Calculated properties

r²SCAN predicts that TiCo₂Mo [I4/mmm] has a N(E) within ~0.2 eV of EF of 1.069 states/eV per atom and a mean magnitude of the group velocity on the Fermi surface of 3.437 10⁵ m/s.
HSE gives Y₃Se₄ [R3̄m] (remark: doubtful: it includes the strain energy of another functional's geometry) an E_form of -2.03 eV/atom.
optB86b-vdW gives Ag₄CuCo₃ [P3m1] a total magnetic moment per atom of 0.61 Bohr magnetons per atom.
SevenNet-0 (machine-learned potential) predicts that ScRbTe₂ [P6₃/mmc] has an atomic volume of 35.1 Å³/atom.